* LiZnCl₃ (C2/m), nanosheet, 2 layers: rVV10 conduction band minimum below the vacuum level 3.7 eV
* (001)-oriented SrNi₄P₂ surface (P4₂/mnm), 8.7 Å film: HSE06 (remark: doubtful: it includes the strain energy of another functional's geometry) surface energy γ 1.3 J/m2
* Li₂CuAs (P3̄m1), Cd_{Li} defect, 1 in 36: HSE06 density of states N(E) averaged over approximately E_F ± 0.4 eV 0.046 states/eV per atom
* InAlGa₄PAs₅ (Cm): r²SCAN average electron effective mass 0.07 m_0
* Hf₃S₃Se₂Te (R3), nanosheet, 1 layer: rVV10 ionization energy 5.5 eV
* Ti₃RuPd₄ (P4/mmm), Ti_{Ru}⁰ defect, 32-atom cell: HSE06 density of states N(E) averaged over approximately E_F ± 0.4 eV 0.418 states/eV per atom
* Mo4SSe2Te5 (Cm), neutral Mo vacancy (site 1 of 4), 24-atom cell, from the pure elements: r2SCAN+rVV10 E_form 3.4 eV
* Y2Ni4AlSi3 (C222), Bi substituting for Si (4-fold site), 1 in 9: LDA (remark: doubtful: it includes the strain energy of another functional's geometry) substitution energy 2.0 eV
* ScRhZn₄ (F4̄3m): r2SCAN+SOC computed largest eigenvalue gap in the neighborhood of the Fermi level 0.480 eV, computed energy separation between the highest filled and lowest empty states 0.480 eV
* zinc-blende InAs (F-43m), S substituting for As, 1 in 16: PBEsol (remark: doubtful) substitution energy -0.4 eV
* AgCdAlTe₃ (Cm): ωB97X computed largest eigenvalue gap in the neighborhood of the Fermi level 5.675 eV, computed energy separation between the highest filled and lowest empty states 5.675 eV
* MgTl2CoF6 (Fm-3m), Fe substituting for Co, 1 in 4: PBEsol density of states N(E) averaged over approximately E_F ± 0.4 eV 0.417 states/eV per atom, spin polarization near the Fermi level -100 %, net magnetic moment of the simulation cell (spin only) 13 μB, maximum local spin moment 3.751 μB
* V₂MnSn₃Si₃ (C2): PET-OMat-S (machine-learned potential) volume 16 A^3/atom
* HfPt₂NiSi₄ (Pm), Ge_{Si} defect (next to 2 Ni), 1 in 16: r²SCAN density of states N(E) averaged over approximately E_F ± 0.4 eV 0.339 states/eV per atom
* (101)-oriented Nb₂VSi₂ surface (P4/mbm), 12.4 Å film: HSE06 work function 3.9 eV
* V6RuPd (Pm-3), neutral V-on-Ru antisite, 32-atom cell: LDA density of states N(E) averaged over approximately E_F ± 0.4 eV 1.038 states/eV per atom
* Tl3InSc4O8 (Pm): PBEsol direction-averaged hole mass m_h (harmonic mean) 2.289 m_0, ΔE_mix vs. Ima2 TlScO₂ and Ima2 InScO₂ -0.868 meV/atom
* (112̄0)-oriented PdGaO₂ surface (R3̄m), 5.9 Å film: vdW-DF3-opt2 ionization energy 5.3 eV
* AgRh₃Ni₃Pt₂ (Cm): r²SCAN volume 14 A^3/atom
* MoCo₂Al (P4/mmm): EAM (force field) (remark: doubtful: it relaxed to a cell whose proportions differ from the given one's by over 8%; without LO-TO splitting) highest Γ-point phonon frequency 282 cm^-1
* CsRb₃TeSSe₄ (Cm): WC (remark: doubtful: it includes the strain energy of another functional's geometry) E_f -0.8 eV atom⁻¹
* LaRhNiSnAs (P4/nmm): r²SCAN a-axis length 4.322 angstrom, lattice constant c 10.35 angstrom
* Ta₆AlGe (Pm3̄), In_{Ge} defect, 1 in 4: HSE06 density of states N(E) averaged over approximately E_F ± 0.4 eV 0.801 states/eV per atom
* Fe6Pt2PdNi (P4mm), Ru substituting for Fe (site 1 of 6), 8.33% Ru: PBEsol (remark: doubtful) density of states N(E) averaged over approximately E_F ± 0.4 eV 0.972 states/eV per atom, spin polarization near the Fermi level -18.11 %, net magnetic moment of the simulation cell (spin only) 25.45 μB, maximum local spin moment 2.854 μB